Computed values

* CaMg<sub>3</sub> (Pm-3m), spin-restricted: DFT (PBE) formation energy -0.03 eV per atom
* Ni<sub>3</sub>O<sub>4</sub>(OH)<sub>2</sub> (P-1): r²SCAN+rVV10 formation energy -1.03 eV per atom
* Mn3FeS4 (I-42m): DFT (r2SCAN) formation energy -0.96 eV per atom
* rubidium hexachloroplumbate(IV) (Fm-3m): r²SCAN+U formation energy -1.55 eV per atom; vs measured: formation enthalpy = -1293 kJ/mol, or -1.489 eV/atom (single crystal, 298 K)
* Li<sub>5</sub>Cu<sub>10</sub>Al<sub>2</sub>Si<sub>3</sub> (C2/m): DFT (r2SCAN) formation energy -0.21 eV per atom
* HgCdP<sub>4</sub>N<sub>8</sub> (P-4): DFT (r2SCAN) formation energy -0.35 eV per atom
* Mn2Co2B (Ibam): DFT (r2SCAN) formation energy -0.16 eV per atom
* CaRh3Si2 (Imma), no spin: DFT (r2SCAN) formation energy -0.99 eV per atom
* EuIrCu (Imma): DFT (PBE) formation energy -0.37 eV per atom
* Ta<sub>4</sub>ReNi<sub>4</sub>Os (P4/mmm): DFT (PBE) formation energy -0.34 eV per atom
* LiMn<sub>2</sub>FeO<sub>4</sub> (I-42m): r²SCAN+U formation energy -1.95 eV per atom
* CsTiF<sub>4</sub> (P4/mbm): DFT (r2SCAN) formation energy -3.52 eV per atom